DFT-r2SCAN gives Cr2Fe3Ni4 [C2/m] (remark: doubtful: it includes the strain energy of another functional's geometry) a formation energy of 0.08 eV/atom.
DFT-PBEsol gives MnHfF6 [Fm-3m] (parallel magnetic moments) a cell parameter a of 8.171 Å, a density ρ of 4.229 g/cm3 and a mean NN distance of 2.003 Å. In the lab, MnHfF6 (Fm-3m) shows a density of 4.25 g/cm³ (X-ray density, X-ray powder diffraction).